| Formula | Space group | System | Functional | Remark | Largest atomic spin magnetic moment [μB] |
|---|---|---|---|---|---|
| Cs<sub>2</sub>SnHgBr<sub>6</sub> | Fm-3m, cubic | neutral tin vacancy defect, 40-atom simulation cell | GGA-PBEsol | - | 0.000 |
| FrRbMnF<sub>6</sub> | F-43m, cubic | (110) facet, film thickness 12.5 Å | r²SCAN | - | 2.572 |
| MgFeF<sub>4</sub> | C2/c, monoclinic | - | BEEF-vdW | - | 3.677 |
| MnRhCl6 | C2 | sheet, 1 layer | r²SCAN | - | 3.845 |
| FePtO3 | Cmmm | - | GGA-PBEsol | - | 3.688 |
| EuCrO<sub>3</sub> | Pnma, orthorhombic | - | HSE | not the ground state | 6.005 |
| Sr<sub>2</sub>MnO<sub>3</sub>F | P4/nmm, tetragonal | (100) facet, film thickness 9.5 Å | HSE | not the ground state | 3.468 |
| PaCl4 | I41/amd | (001) surface, 9.4 Å film | GGA-PBEsol | - | 0.973 |
| RbCdCrCl6 | P312 | - | GAM | - | 3.108 |
| chromium selenide bromide | P3m1, trigonal | - | rVV10 | - | 2.967 |
| In<sub>3</sub>Al<sub>3</sub>PAs<sub>5</sub> | R3, rhombohedral | neutral indium vacancy defect, 24-atom simulation cell | r²SCAN | - | 0.412 |
| MnFe<sub>3</sub>Se<sub>4</sub> | P-42m, tetragonal | phosphorus-for-selenium substitution, substituted fraction x = 1/16 | r²SCAN | - | 3.185 |